Calculated properties

At the DSH+SOC level, NaAg4I5 in I4/mmm shows a calculated direct band gap of 3.475 eV.